First-principles data

When FeF(H2O)5²⁺ (aq) (octahedral, sextet) is calculated with B3LYP-D4/C-PCM with 12 explicit outer waters, the mean bond length from Fe to F is 1.849 Å, the mean bond length from Fe to water is 2.081 Å, the number of hydrogen bonds donated to the outer waters is 10 and the number of hydrogen bonds accepted from the outer waters is 3.